Simulation summary

triclinic Li(H2SO4)3(HSO4) (P1, no. 1); r2SCAN+rVV10; field gradient Vzz (Li): -0.056 ×10²¹ V/m²; field gradient's asymmetry (Li): 0.52; quadrupole coupling size (Li): 0.054 MHz; highest NQR line (Li): 0.028 MHz
tetragonal K3Mn2I2Cl5 (I4/mmm, no. 139); r2SCAN+U+rVV10; formation energy: -1.78 eV per atom
orthorhombic Ag14AuTe (Amm2, no. 38); DFT-r2SCAN; resistivity times mean free path along worst axis: 21.9 ×10⁻¹⁶ Ω m²
tetragonal Cr2Pu3N6 (I4/mmm, no. 139); DFT-r2SCAN; states at the Fermi level per eV per atom of its element (Cr 3d): 0.50; states at the Fermi level per eV per atom of its element (Pu 6d): 0.12; states at the Fermi level per eV per atom of its element (Pu 5f): 0.96; states at the Fermi level per eV per atom of its element (N 2p): 0.13
TlBaI3 (R-3); r2SCAN+rVV10; electrons per atom (filled shells, Tl 6s): 2.0; band centre from the valence band top (filled shells, Tl 6s): -3.82 eV; electrons per atom (filled shells, Tl 6p): 0.9; electrons per atom (filled shells, Ba 5p): 6.0; band centre from the valence band top (filled shells, Ba 5p): -12.45 eV; electrons per atom (filled shells, I 5p): 5.6
tetragonal Tb2MgPd2 (P4/mbm, no. 127); DFT-r2SCAN; mean Bader basin volume (Tb): 18.5 Å³; mean Bader basin volume (Mg): 12.4 Å³; mean Bader basin volume (Pd): 30.8 Å³
monoclinic Tl2Cr2US6 (C2/m, no. 12); DFT-r2SCAN; nearest neighbours (Cr–S): 2.45 Å; nearest neighbours (U–S): 2.68 Å; nearest neighbours (Tl–S): 3.16 Å
tetragonal ScHf4N5 (I4/m, no. 87); DFT-r2SCAN; plasma frequency: 7.75 eV; rms Fermi velocity: 9.95 ×10⁵ m/s; resistivity times mean free path: 8.49 ×10⁻¹⁶ Ω m²; lowest plasma frequency: 7.48 eV; highest plasma frequency: 8.27 eV; resistivity times mean free path along best axis: 7.58 ×10⁻¹⁶ Ω m²